Simulation summary

TASK predicts that orthorhombic PtCs$_2$Sb$_2$ (space group Cmcm) (remark: doubtful) has a harmonic average of the effective mass of holes over crystal directions of 1.623 mₑ. r2SCAN predicts that hexagonal Al$_3$NiNb$_2$ (space group P6$_3$/mmc) has an a of 5.122 Å, a cell parameter along the c axis of 7.787 Å, a ρ of 6.108 g/cc, an average nearest-neighbour interatomic distance of 2.569 Å, a shortest Ni–neighbor distance in the first coordination shell of 2.450 Å and a maximum first-shell bond length around nickel of 2.450 Å.